Computed values

Neutral antisite Sb on the Ga sublattice (site 4 of 4) in gallium aluminum antimonide Ga₄Al₃Sb₇ [Cm] (42-atom supercell, referenced to the pure elements) was studied in GGA-PBEsol (remark: doubtful), where its E_form equals 1.6 eV.